DFT results

Q: What does r2SCAN meta-GGA give for an O atom (neighbours Ga at 1.78 Å (which has 3 O), Zn at 2.01 Å (5 O), In at 2.12 Å (5 O); 2.69 Å from the defect) at an O vacancy holding one H (charge +1; as H on metal; the missing O was bonded to 2 Ga and 1 Zn; nearest metals Ga at 1.8 Å, Ga at 1.9 Å, Zn at 2.2 Å, Ga at 2.9 Å and Zn at 3.4 Å) in In-Ga-Zn oxide (amorphous, 1:3:2 metal atomic ratio) (remark: such values missed their lab check; a learned potential made the glass)?
A: The quadrupole coupling C_Q of ¹⁷O is 4.69 MHz and the field-gradient asymmetry η is 0.89.

Task: estimate the r2SCAN meta-GGA result for Au solute atom in the [001]-tilt Σ5 (310) symmetric grain boundary of bcc Mo (substituting for Mo 1.2 Å from the boundary plane, one solute atom per 0.78 nm²) (remark: this method missed its lab check).
Answer: segregation energy from a substitutional site in bulk Mo (negative if bound) -0.82 eV

Q: What does DD-r²SCAN give for the V_Al–S_N complex in wurtzite AlN (in its lowest form at each charge) (remark: not checked against measurements)?
A: The relaxation volume (charge 0) is 10.8 Å³, the slope of the formation energy with tensile biaxial strain in the (001) plane (charge 0) is -166 meV/%, the slope of the formation energy with tensile strain under uniaxial stress along [100] (charge 0, minimum over orientations) is -84 meV/% and the slope of the formation energy with tensile strain under uniaxial stress along [100] (charge 0, maximum over orientations) is -47 meV/%.

Q: What does ωB97M-V//r²SCAN+rVV10 give for the reaction Hf(acac)2* + 2 F* → Hf vacancy + HfF2(acac)2(g) at a top Hf atom (originally bonded to 6 F) on HfF4(-111) surface (1.78 nm² cell) (remark: not checked against measurements)?
A: The desorption energy of the etch product is 3.72 eV.